## Pt2Si (diplatinum silicide) [I4/mmm], free-standing [110] nanowire (d = 0.8 nm), 18 atoms per unit cell, composition Pt12Si6
r2SCAN meta-GGA results
mean change in bond length on relaxing from the ideal cut: -1.8 %
largest distance between nuclei across the wire: 6.8 Å

## (CH3)3CNH2 adsorbed on Ru(0001) with a precoverage of 2.9 PF3 nm⁻², lateral cell area: 1.02 nm²
rev-vdW-DF2 results
net Bader charge on the adsorbate: 0.19 e
work function change on adsorption: -0.92 eV
highest harmonic wavenumber of the adsorbate: 3331 cm-1

## 4H-polytype SiC(000-1) with a single H on each top C atom, after it has adsorbed 6.1 O per nm², A = 0.98 nm² per surface cell
r²SCAN+rVV10 results
remark: a rebuilt layer, which a real surface needn't reach; from a provisional projection; on the hexagonally stacked one of this polytype's two terraces; this coverage is unstable against its neighbours, or a lower structure was missed
mean ICOHP of the intact back bonds to C before the modification (surface Si bonded to 1 O of the added atoms): -7.16 eV
mean ICOHP of the intact back bonds to C after the modification (surface Si bonded to 1 O of the added atoms): -7.45 eV

## (-111)-oriented monoclinic ZrO2 after surface hydroxylation (4.5 × 10¹⁴ OH/cm² in bridging sites), O atom (bonded to C; one of 2 alike) of intact adsorbed tricarbonyl(1,3-cyclohexadiene)ruthenium, adsorbed at an areal density of 0.75/nm²
HSE06 ΔSCF on r²SCAN+rVV10 geometries results
remark: not checked against measurements
core-level O 1s binding-energy shift (relative to O bonded to C in gaseous Ru(chd)(CO)3): -0.37 eV

## GaAs (gallium arsenide), platinum substitutional on gallium, charge -2, spin 1/2, about Cs symmetry, nucleus: As with 4 Ga at 2.45 to 2.48 Å, 6.26 Å from the atom with the most spin, mean of 2 alike
HSE06 hybrid DFT results
quadrupole coupling eQVzz/h of ⁷⁵As: -11.4 MHz
field-gradient asymmetry η: 0.59
net spin on the atom (in its Voronoi cell): 0.022 electrons
net s spin on the atom (in its PAW sphere): 0.002 electrons
net p spin on the atom (in its PAW sphere): 0.011 electrons

## clean Si(001)-2×1, strained by +1.5% in its plane, reaction Sb (adatom) + Si (top layer) → Sb (top layer) + Si (adatom) (an adatom's exchange into the top layer), 2.44 nm² cell
RPBE//r²SCAN+rVV10 results
remark: not checked against measurements; a bare dimer is flat rather than buckled in some state; on this stretched face a flat dimer may be lower
reaction energy: 0.28 eV

## decomposition of WF6* to WF5* + F* over silicon-terminated tetragonal WSi2(112) with preadsorbed iodine (4.8 atoms/nm²), lateral cell area: 1.24 nm²
harmonic transition-state theory on RPBE//rev-vdW-DF2 results
remark: the surface itself rearranges; the layer rearranges into a higher form than its reference, and a lower one may exist; the barrier may be far too high, as the top wasn't joined to the reactant; no saddle, as the path falls straight to the products; may be too fast, as any rise to the separated fragments isn't counted
log10 of the reaction probability per collision from the gas (300 °C, if the layer doesn't block it): -19.3

## ZnO (zinc oxide), nitrogen substitutional on oxygen next to a native zinc interstitial, charge +1, C1 symmetry, local vibrational mode: the 2nd highest of 3 found about its light atoms
r2SCAN meta-GGA results
remark: its lab check passed, but had no case like this; may lie within the host's longitudinal optical band
harmonic wavenumber: 598 cm-1